amorphous SiO2 of ordinary density, built by bond switching, one CH4 molecule, at one cell's bottleneck, in a ring of 7 Si and 7 O atoms, centred 2.29 Å from the nearest atom of the undisturbed glass, closest contact H to O 2.18 Å, at the transition state; r2SCAN+rVV10 (remark: the glass is a bond-switching model); rigid-host harmonic frequency ω of guest mode 7 (in descending order of frequency) 1350 cm-1; rigid-host harmonic frequency ω of guest mode 8 (in descending order of frequency) 1340 cm-1; rigid-host harmonic frequency ω of guest mode 9 (in descending order of frequency) 1320 cm-1; rigid-host harmonic frequency ω of guest mode 10 (in descending order of frequency) 500 cm-1; rigid-host harmonic frequency ω of guest mode 11 (in descending order of frequency) 390 cm-1; rigid-host harmonic frequency ω of guest mode 12 (in descending order of frequency) 360 cm-1